The etch step *Al + *OH + HF(g) → *Al-F + H2O(g) (HF turning OH into H2O; once the site has reacted with 1 HF) on bare (0001) face of alpha-phase Al2O3 (1.37 nm² cell) was studied in r2SCAN+rVV10 (remark: the saddle covers only a later part of the step), where its ΔZPE of activation from the adsorbed state equals -0.12 eV and its ΔZPE‡ (separated reactants → TS) equals -0.03 eV.
Tricarbonyl(2,3-dimethylbutadiene)ruthenium adsorbed on beta-Si3N4 (0001) with 6.0 OH and 6.0 NH groups per nm² (1.50 nm² cell) was studied in r2SCAN+rVV10 (remark: the slab has a lower form), where its change in the cell's dipole moment on adsorption (positive if its positive end points outward) equals 0.31 e Å, its ZPVE contribution to the adsorption energy equals 0.02 eV and its entropy change on adsorption (harmonic approximation, 250 °C, 1 bar) equals -198 J/(mol K).